We ran r²SCAN+U on MgMnVO4 (space group C2221) and found that its principal EFG component Vzz at the Mg site is -0.87 ×10²¹ V/m², its Mg-site field-gradient asymmetry parameter is 0.40, its Mg NQCC (absolute value) is 4.20 MHz, its highest ν_NQR(Mg) is 1.22 MHz, its principal EFG component Vzz at the V site is 5.03 ×10²¹ V/m² and its V-site field-gradient asymmetry parameter is 0.35.